Calculated properties

At the PBEsol + defect scattering theory level, the oxygen interstitial (O(i)) in Mo (molybdenum) (Im-3m, cubic) shows a specific residual resistivity (dilute limit) of 6.66 μΩ cm per at.%.
According to RPBE, the arsenic-vacancy pair (AsN–VN) in rocksalt titanium(III) nitride (Fm-3m, cubic) (in the lowest-energy configuration along its migration path) (remark: a rival form or path lies close; not checked against measurements) has a defect relaxation volume of 15.6 Å3.
According to ωB97M-V//ωB97X-D3(BJ), the insertion channel of the gas-phase SiCl2 + GeCl4 reaction leading to GeCl3SiCl3 (remark: this method missed its lab check on activation energies) has a singlet TS enthalpy relative to isolated reactants (T = 298 K) of 38.1 kJ mol⁻¹.
At the HSE06-D3(BJ)//r²SCAN+rVV10 level, the etch step (*O)2Si(OH)2 + H2O(g) + NH3(g) → (*O)Si(OH)3 + *OH + NH3(g) (H2O breaking the Si-O back bond, with NH3 as the proton's relay; once the site has reacted with 1 H2O) on α-cristobalite SiO2(101) with 4.9 single silanols per nm² (1.63 nm² cell) shows a calculated band gap of the thin slab before the reaction step, including surface states of 7.73 eV, a vacuum-aligned HOMO level of the starting slab of -9.36 eV, an E_LUMO − E_vac of the slab before reaction of -1.63 eV, a calculated E_LUMO − E_HOMO of the reacted thin slab (surface states counted, any gas product removed) of 7.16 eV, a vacuum-referenced energy of the slab's highest occupied state after reaction and desorption of any volatile product of -8.62 eV and a lowest unoccupied energy level of the slab relative to vacuum after the reaction step and removal of any gaseous product of -1.46 eV.
According to scalar-relativistic PBE0, the Sb + Ir system (two neutral atoms in free space) (energy: CM frame, scattering: classical, potential: repulsive part, state: lowest found) (remark: not checked against measurements) has a diffusion cross section at 100 eV of 5.65 Å², a diffusion cross section at 300 eV of 3.75 Å², a diffusion cross section at 1000 eV of 2.16 Å² and a diffusion cross section at 3000 eV of 1.22 Å².
According to scalar-relativistic MP2, the F + Si system (two neutral atoms in free space) (lowest-energy state found, with respect to the isolated atoms) (remark: not checked against measurements) has an interatomic potential at 0.1 Å of 9481.9 eV, an interatomic potential at 0.125 Å of 6660.3 eV, an interatomic potential at 0.15 Å of 4927.5 eV, an interatomic potential at 0.2 Å of 2964.7 eV, an interatomic potential at 0.25 Å of 1896.4 eV and an interatomic potential at 0.3 Å of 1256.4 eV.
At the r²SCAN+rVV10 on rescaled r²SCAN geometries level, the V_Sc–N complex in Al3Sc (scandium trialuminide) (Pm-3m, cubic) (N coordinated by 4 Al and 1 Sc) (remark: not checked against measurements) shows a binding energy of interstitial nitrogen to the vacancy excluding ZPE (positive for attraction) of 0.27 eV and a N–vacancy binding energy (relative to interstitial N, positive for attraction, with r2SCAN ZPE correction) of 0.27 eV.
According to DFT-r2SCAN, V_O in amorphous In-Ga-Zn-O (In:Ga:Zn = 1:1:2 at. ratio) (number of atoms: 162, sample index: 2) (remark: a learned potential made the glass; not checked against measurements) has a mean energy over all O sites relative to the most stable form found, charge +2, each only locally relaxed of 1.83 eV and a σ(E) across all O sites, charge state +2, local relaxation only of 0.73 eV.
At the r²SCAN ΔSCF on r²SCAN+rVV10 geometries level, a C atom (bonded to 3 F and C; C-F 1.33 to 1.39 Å, C-C 1.51 Å) of intact adsorbed hexafluoroacetylacetone (enol) on bare amorphous InGaZnO4 (coverage 0.86 per nm²) (remark: not checked against measurements; one small patch, and a learned potential made the glass; at best metastable, as a reacted form is lower; a bond of the surface opens) shows a C 1s binding energy shift relative to gas-phase Hhfac (C bonded to 3 F and C, at 1.32, 1.34, 1.35 and 1.54 Å from its heavy neighbors) of -0.57 eV, an initial-state part of the C 1s shift (relative to C bonded to 3 F and C in gaseous Hhfac, 1.32, 1.34, 1.35 and 1.54 Å from its heavy neighbours) of 0.49 eV and a final-state (screening) part of the C 1s shift (relative to C bonded to 3 F and C in gaseous Hhfac, 1.32, 1.34, 1.35 and 1.54 Å from its heavy neighbours) of -1.06 eV.
According to r²SCAN+rVV10, initially bare Si(100), with buckled dimers (p(2×2)), after adsorbing 10.2 H per nm² (1.18 nm² cell) (remark: a rebuilt layer, which a real surface needn't reach; from a provisional projection) has an avg. ICOHP (Si–Si back bonds, intact), before modification, surface Si binding 1 added H of -5.59 eV and an average back-bond ICOHP to Si after surface modification (unbroken bonds, surface Si with 1 added H) of -5.37 eV.
According to r²SCAN+rVV10, the band of the O-H stretch of OH bonded to Hf (one mode per cell) at the reacting site before the step OH* + aniline → NHPh* + H2O on hydroxylated (-111)-oriented monoclinic HfO2 surface with 2.3 × 10¹⁴ terminal and 2.3 × 10¹⁴ bridging OH per cm² (simulation cell of 1.3 nm²) (remark: not checked against measurements) has an infrared band strength per cell for out-of-plane polarisation of 13 km/mol.
According to DFT-r2SCAN, a free-standing 2.97 nm thick (101) film of WSi2 (I4/mmm) (30 atomic layers, both faces Si-terminated and cut 0.99 Å above the next W layer, 300 K, current along [010]) (remark: not checked against measurements) has a width-normalized ballistic conductance at ΔE_F = -0.2 eV of 13.8 G₀/nm, a width-normalized ballistic conductance at ΔE_F = -0.1 eV of 11.8 G₀/nm, a width-normalized ballistic conductance at ΔE_F = +0.1 eV of 8.93 G₀/nm and a width-normalized ballistic conductance at ΔE_F = +0.2 eV of 7.65 G₀/nm.
According to HISS, the titanium interstitial (Ti(i)) in 4H-carborundum (net magnetization 2 μB (q = +2), 3 μB (q = +1)) (remark: such values missed their lab check) has a vertical luminescence energy for conduction-band electron capture, initial defect charge +2 of 1.05 eV, a vertical optical ionization energy, electron to the conduction band, initial charge state +1 of 1.76 eV, a vertical optical emission energy, defect to valence band, charge +1 before capture of 1.92 eV and a vertical excitation energy from the VBM to the defect level, initial charge state +2 of 2.63 eV.
According to r²SCAN+rVV10, one K atom on free-standing monolayer 1T-HfSe2 with two Se vacancies, one in each face and as close as they can be (remark: this method missed its lab check; the empty opening is metastable) has a binding energy at the global-minimum site with respect to the free atom, positive if bound of 2.44 eV, a penetration transition-state energy vs. free atom of -0.09 eV, a relative energy of the deepest site (zero: K atom in its bulk) of -1.52 eV, an E_f of the penetration transition state (μ_K = bulk K) of 0.83 eV, an energy of the most strongly bound site measured from the adatom state on the pristine sheet of 0.23 eV and an energy of the penetration transition state referenced to the adatom on the pristine sheet of 2.57 eV.
At the DFT-r2SCAN level, an O atom (bonded to 4 In at 2.07 to 2.18 Å) in amorphous In-Ga mixed oxide with a molar In-to-Ga ratio of 2:1 (quenched sample no. 1, free of defects) (remark: such values missed their lab check; a learned potential made the glass) shows a ¹⁷O NMR quadrupolar coupling parameter C_Q of -2.42 MHz and a quadrupole asymmetry parameter η of 0.20.
At the rev-vdW-DF2//r²SCAN+rVV10 level, the removal of one surface atom as Ni(g) on bare Ni(111) following chlorine adsorption, 19.2 × 10¹⁴ cm⁻² Cl added (cell area 0.62 nm²) (remark: not checked against measurements; a lower structure may exist; a rebuilt layer, which a real surface needn't reach; an upper bound; its electronic state is in doubt) shows a ΔE_rem (minimum over sites found, any ligands supplied by the surface) of 4.31 eV.
According to DFT-PBEsol, an antimony substitutional on nickel (SbNi) in CaF2-type nickel disilicide (remark: not checked against measurements) has a principal value of the isotropic elastic dipole tensor, P (positive = expansive) of 26.6 eV.
At the r²SCAN+rVV10 level, an inhibitor layer of (3-aminopropyl)triethoxysilane (bound by APTES + OH* → SiC9H22NO3* + H2O) on amorphous Al2O3 with 7.2 OH per nm² (1.11 nm² cell, 0.9 molecules per nm²) (remark: another form of the layer is likelier; one patch of a glass that a learned potential made; some protons have moved; the slab has a lower form) shows a highest occupied level of the slab relative to vacuum of -5.80 eV and a conduction-band edge of the slab with respect to the vacuum level of -1.31 eV.
According to PBE0-D3(BJ)/SMD//B3LYP-D4, the aqueous cleavage of the Si-H bond of Si(BH3⁻)(SiH3)(OH)-H (a cluster model of silicon with boron) by F⁻ (3 additional explicit water molecules, 1 M etchant, associative mechanism) (remark: this method missed its lab check; continuum solvation is poor at so high a charge) has a G_rel of the reactant complex (RC) at 25 °C, with the infinitely separated reactants set to zero of 23.1 kJ mol⁻¹, a first transition-state free energy referenced to the reactants at infinite separation (silicon–fluorine bond formation, 25 °C) of 110.8 kJ mol⁻¹, a ΔG of the adduct intermediate with respect to the separate reactants at 25 °C of 94.8 kJ mol⁻¹, a G_TS2 − ΣG(isolated reactants) at 25 °C (cleavage of the Si–H bond accompanied by 2 H transfers) of 104.2 kJ mol⁻¹ and a ΔG_PC relative to isolated reactants (T = 25 °C) of -19.7 kJ mol⁻¹.
At the PBE0-D3(BJ)//ωB97X-D3(BJ) level, the gas-phase dissociative ionization e⁻ + NHEt → NEt⁺ (rearranged) + H + 2 e⁻ (parent molecule: ethylaminyl radical) (remark: not checked against measurements) shows a reaction threshold energy from thermochemistry at 0 K of 10.45 eV.
According to transition-state theory on r²SCAN+rVV10, the reaction HfCp(NMe2)3 → Hf(C5H5)(NMe2)2* + NMe2* (HfCp(NMe2)3 = (cyclopentadienyl)tris(dimethylamido)hafnium) at a full inhibitor layer of HCOOH (bound by HCOOH → CHO2* + ½ H2; 7.4 per nm²), less one molecule per cell, on bare W(110) (1.48 nm² cell, gas at 10 Pa) (remark: not checked against measurements; from a constrained structure, not a true saddle; the final products' energy is unknown; the inhibitors move aside, over an unknown barrier; with estimated vibrations) has a log10(r_net / s⁻¹) per site at 150 °C, competing reactions neglected of -38.8, a log10(r_net / s⁻¹) per site at 250 °C, competing reactions neglected of -32.7 and a log10(r_net / s⁻¹) per site at 350 °C, competing reactions neglected of -28.6.
According to DFT-PBEsol, grain boundary diffusion of Ga along the Σ7 (321)[-111] symmetric tilt boundary in fcc Al (remark: the same calculation in r2SCAN missed its lab check) has a Ga–V pair migration energy along [-111] (Al sites) of 0.54 eV and a Ga–V pair migration energy along [1-45] (Al sites) of 0.54 eV.
According to rev-vdW-DF2, a 4-layer stack of InSe in AbbA CaaC BccB CbbC stacking (site order: bottom to top, uppercase = anion) (remark: not checked against measurements) has an atom-averaged electrostatic potential of layer 2 minus that of layer 1 (counting from the bottom) of 28.1 mV, an atom-averaged electrostatic potential of layer 3 minus that of layer 2 (counting from the bottom) of 5.3 mV and an atom-averaged electrostatic potential of layer 4 minus that of layer 3 (counting from the bottom) of -23.6 mV.
At the transition-state theory on optB88-vdW//r²SCAN+rVV10 level, HfCl4 adsorbed on a full inhibitor layer of aniline (bound by aniline + OH* → C6H6N* + H2O; 3.8 per nm²), less one molecule per cell, on amorphous RuO2 film on Ru(0001) bearing 3.8 OH/nm² (model of the native oxide on Ru) (supercell area of 1.57 nm²) (remark: not checked against measurements; its electronic state is in doubt; one patch of a glass that a learned potential made; with estimated vibrations) shows an Arrhenius desorption activation energy of the intact molecule at 250 °C of 1.45 eV, a log10 of the molecular desorption rate constant in s⁻¹ at 150 °C of 1.5, a log10 of the molecular desorption rate constant in s⁻¹ at 250 °C of 4.8 and a log10 of the molecular desorption rate constant in s⁻¹ at 350 °C of 7.0.